First-principles data

formula & space group & method & result \\
\hline
Zr-Pd-Pt-Al compound Zr3PdPt2Al3 & P-62m & r2SCAN meta-GGA & mean Bader basin volume (Zr) 13.9 Å³; mean Bader basin volume (Pd) 29.3 Å³; mean Bader basin volume (Pt) 29.7 Å³; mean Bader basin volume (Al) 9.7 Å³ \\
SrTi2F10 (strontium titanium fluoride) & C2/c & r2SCAN meta-GGA & mean Bader basin volume (Sr) 16.8 Å³; mean Bader basin volume (Ti) 6.5 Å³; mean Bader basin volume (F) 13.7 Å³ \\
CsTmCoS3 & Cmcm & r2SCAN+rVV10 & mean Bader basin volume (Cs) 35.9 Å³; mean Bader basin volume (Tm) 14.0 Å³; mean Bader basin volume (Co) 12.5 Å³; mean Bader basin volume (S) 30.4 Å³ \\
NiPtTaO6 & P42nm & r2SCAN+U & mean Bader basin volume (Ni) 8.6 Å³; mean Bader basin volume (Pt) 11.7 Å³; mean Bader basin volume (Ta) 9.1 Å³; mean Bader basin volume (O) 11.6 Å³ \\